Calculated properties

1. ilmenite cadmium metastannate, ε_biax = +1.2% in the (10-10) plane: DFT-LDA volume 12.8 Å3/atom